First-principles data

With HSE06 with independent particles, we obtain for PbLa₂S₄ in I4̄2d (wavelength: 193) a HSE06 absorption coefficient at 193 nm of 153.45 per μm, an electronic contribution to the relative permittivity from HSE06 bands at the independent-particle level of 7.63 and a Vd (HSE06 bands) of 10.3.